DFT results

Calculations on the etch step HF(g) → F (on 1 Ti) + H (on 1 O) (HF splitting its H-F bond, starting over Ti and O) on adsorbate-free anatase TiO2(101) (1.16 nm² cell) with transition-state theory on r²SCAN+rVV10 (remark: not checked against measurements) yield a log10 of the rate constant of crossing the barrier in s⁻¹ (from the adsorbed state, 25 °C) of 11.5, a log10 of the rate constant of crossing the barrier in s⁻¹ (from the adsorbed state, 250 °C) of 11.8 and a log10 of the rate constant of crossing the barrier in s⁻¹ (from the adsorbed state, 600 °C) of 12.0.
Calculations on Ge [Fd-3m] (under a constant hydrostatic pressure of 4 GPa, in shear on (111) along [11-2], other stresses relaxed, stress and strain counted from the hydrostatic state) with DFT-PBEsol yield a true shear stress (at 21% shear strain) of 4.47 GPa and a true shear stress (at 24.5% shear strain) of 4.35 GPa.
Calculations on decomposition of adsorbed RhCl(CO)2 to adsorbed RhCl(CO) and adsorbed CO on Rh(111) with 11.9 preadsorbed H atoms per nm² (1.01 nm² cell) with rev-vdW-DF2 yield a Rh-C distance in the transition state (breaking bond) of 2.43 Å, a magnitude of the transition state's imaginary frequency (rigid slab) of 118 cm-1, a net Bader charge on the adsorbate in the transition state of -0.37 e and a zero-point correction to the forward barrier of -0.03 eV.
With LC-ωPBE-D3(BJ)/SMD//B3LYP-D4, we obtain for the formation of Si(OH)2(NH2)(OSiH3) and SiH3(OH) from NH3 and Si(OH)2(OSiH3)2 in aqueous solution (undissociated molecules at 1 mol/L in pure water, no explicit solvent) (remark: checked against only a few measurements) a Gibbs energy of reaction at 25 °C of 49.7 kJ/mol.